Simulation summary

1. LaAlSi$_{2}$(11-20) slab (P-3m1, trigonal), film thickness 8.3 Å: HSE06 calculated band gap 0.00 eV
2. Zr3NbN4 (R-3m), (11-20) surface, 4.8 Å film: optB88-vdW calculated band gap 0.00 eV
3. HRhS$_{2}$ (Pmn2$_{1}$, orthorhombic): LDA calculated band gap 0.29 eV
4. Au$_{3}$Ag(0001) slab (P6$_{3}$/mmc, hexagonal), film thickness 4.8 Å: HSE06 calculated band gap 0.00 eV
5. HfIrSb (P-42m, tetragonal): HSE06 calculated band gap 0.00 eV
6. Ca$_{2}$CdO$_{3}$, (001)-oriented film, slab thickness ca. 10 Å, Miller indices {110} in the underlying cubic lattice, Mg substitution at the outermost Ca positions: HSEsol calculated band gap 2.32 eV
7. NbO2I (Pnma): HSE06+D3(BJ) calculated band gap 1.71 eV
8. ordered K$_{2.5}$Li$_{0.5}$Sb (R-3m, rhombohedral): HSE03 calculated band gap 0.93 eV